Computed values

Crystal; Space group; System; Theory; Result
K3GdCl6; P2_1/c, monoclinic; -; r²SCAN+rVV10; "average partial charge on potassium by Bader partitioning 0.87 e; average partial charge on gadolinium by Bader partitioning 2.11 e; average partial charge on chlorine by Bader partitioning -0.78 e"
BiInF4; I4_1/amd, tetragonal; -; HSE06 hybrid DFT; computed band gap E_g 2.98 eV
C14H12Br2O6Zn; C2/c, monoclinic; -; r²SCAN+rVV10; "O 2p orbital occupancy per atom 4.9; normalized first moment of the occupied O 2p projected density of states about the VBM -3.68 eV; Br 4p orbital occupancy per atom 5.0; normalized first moment of the occupied Br 4p projected density of states about the VBM -1.89 eV"
Ni9IrPt2; P4/mmm; 193Ir Mössbauer spectrum; r2SCAN meta-GGA; Ir isomer shift relative to Ir metal 0.71 mm/s
CaOsBr6; C2/m, monoclinic; -; r²SCAN+rVV10 shifted to the HSE06 gap; "computed onset–gap separation (E_onset − E_gap) 0.53 eV; E_onset (direct absorption, α = 10/μm) 2.89 eV; α_dir(589 nm) 4.5 per μm; ideal PCE at 0.5 μm absorber thickness (direct transitions only) 16.9 %"
Sr2Rh3AuBi4; P-4m2, tetragonal; -; r²SCAN+rVV10; "width of the energy range where the principal components of Re ε differ in sign 0.00 eV; average interband ε₂ between 800 and 2500 nm 32"
C12H7Cl3 (trichlorobiphenyl); P-1, triclinic; -; r²SCAN+rVV10; "electron density-of-states effective mass 3.6 m0; effective density of states for electrons at T = 300 K 1.7e+20 cm^-3; energy of the next conduction band above the lowest one 0.06 eV; hole effective mass m_h* 3.5 m0; hole DOS effective mass 4.2 m0; effective valence band density of states (300 K) 2.2e+20 cm^-3"
Na3Be2F8; R-3m, rhombohedral; -; HSE06 hybrid DFT; computed band gap E_g 0.00 eV
C12H15ClN2O2S; P-1, triclinic; -; r²SCAN+rVV10; formation enthalpy -0.22 eV per atom
LiRhCd2; Fm-3m, cubic; -; r2SCAN meta-GGA; "d_NN(Li–Cd) 2.78 Å; d_NN(Rh–Cd) 2.78 Å"
Ba9Ta2(N3)N9; P-1; -; r2SCAN meta-GGA; electron effective mass 5.30 m0
TiSnS2; R-3m, rhombohedral; 119Sn Mössbauer spectroscopy; r2SCAN meta-GGA; "Sn Mössbauer isomer shift with respect to CaSnO3 or SnO2 3.08 mm/s; Sn quadrupole splitting -1.29 mm/s; V_zz at the Sn nucleus 15.5 ×10²¹ V/m²; η_Q(Sn) 0.00"